Calculations on CaBaLiKH$_{6}$ [F$\bar{4}$3m] with an estimate of Ce³⁺'s light (r2SCAN+U ΔSCF and a learned potential's force constants) (remark: in a strongly distorted host) yield an estimated Ce³⁺ Stokes shift of 0.64 eV and an estimated FWHM of each of the two Ce³⁺ emission bands at 300 K of 393 meV.
With hybrid DFT (HSE06), we obtain for Bi$_{14}$O$_{24}$S [Cm] a total magnetic moment per atom of 0.0 μB/atom.